DFT results

PdNiGe (Pmn2$_1$) by PET-OMat-S (machine-learned potential) (remark: doubtful: it relaxed to a cell whose proportions differ from the given one's by over 8%) → energy of formation -0.3 eV/atom
Sn2GeSiO8 (Cmmm) by MACE-MPA-0 (machine-learned potential) → energy of formation -2.0 eV/atom